DFT results

Formula & Theory & ΔE$_{seg}$ per defect [eV] \\
\hline
S-doped Cu Σ3(112) GB (substitution at the open site) & HSE06 (our DFT code, on a learned potential's structure, mesh ang: 24) & -0.14 \\
Σ3(112) grain boundary in Cu with S at interstitial site 1, O at interstitial site 2 and substitutional O at the tight site & r2SCAN (VASP, on a learned potential's structure, cutoff ev: 450, mesh ang: 32) & -0.72 \\
Cu Σ5(210) GB + C_i (site 1, ×2 cell) & r2SCAN (our DFT code, on a learned potential's structure, mesh ang: 32) & -0.89 \\
Σ9(221) grain boundary in Rh with H in hole 1 and S in hole 3 and H for its roomy atom and P for its tight atom & r2SCAN (VASP, on a learned potential's structure, cutoff ev: 450, mesh ang: 32, semicore: True) & -0.75 \\